Calculated properties

HSE06 hybrid DFT run on O vacancy holding one H in amorphous In-Nb oxide (In:Nb = 5:1) (remark: a learned potential made the glass; not checked against measurements; leaves out levels buried in the valence band; some of its traps are shallow in r2SCAN, and may ionise in a larger cell) finished: standard deviation over sites of the filled Kohn-Sham defect level (charge -1) = 0.43 eV
r2SCAN meta-GGA run on interstitial hydrogen in amorphous indium gallium tin oxide (In:Ga:Sn = 4:1:1) (remark: a learned potential made the glass; not checked against measurements; leaves out levels buried in the valence band; some of its traps are shallow in r2SCAN, and may ionise in a larger cell) finished: standard deviation over sites of the filled Kohn-Sham defect level (charge -1, as a hydroxyl beside two trapped electrons) = 0.39 eV